{"formula": "Sr2BN2Cl", "sg": "R-3m, No. 166", "xc": "PBE", "lowest zone-centre optic mode frequency (negative when imaginary) [cm⁻¹]": 53.15}